DFT results

| formula | symmetry | theory | calculated energy band gap [eV] |
|---|---|---|---|
| MnHgS$_{2}$ | R3m, no. 160 | HSE06 hybrid DFT | 1.66 |
| HfLi$_{2}$Na$_{2}$Te$_{4}$ | C2/m, no. 12 | HSE06 hybrid DFT | 1.10 |
| CuLi$_{4}$Cl$_{5}$ | Cmmm, no. 65 | HSE06 hybrid DFT | 3.08 |
| Ga$_{2}$CaP$_{2}$ | P6$_{3}$/mmc, no. 194 | HSE06 hybrid DFT | 0.76 |